Simulation summary

r2SCAN meta-GGA predicts that the metal atom (of those within 4 Å) whose 1s level changes most at an O vacancy (charge +2) in InGaZnO4 (amorphous, low density, 4.75 g/cm³) (remark: such values missed their lab check, which had only other elements; a learned potential made the glass; some sites aren't minima in HSE06; some sites include a lasting rearrangement of the glass) has an average magnitude of C_Q = e²qQ/h for ¹¹⁵In over 13 sites where the species is In of 338 MHz, a magnitude of the ¹¹⁵In NQCC C_Q, lowest of 13 In-occupied sites of 174 MHz, a max. absolute ¹¹⁵In QCC (C_Q, 13 In sites) of 610 MHz, a 1σ width of the distribution of indium-115 quadrupolar coupling (C_Q) magnitudes over 13 In sites of 120 MHz, a ¹¹⁵In NMR quadrupolar coupling magnitude abs(C_Q), averaged over the 10 sites with 4 In–O bonds each of 377 MHz and a ¹¹⁵In NMR quadrupolar coupling magnitude abs(C_Q), averaged over the 3 sites with 5 In–O bonds each of 208 MHz.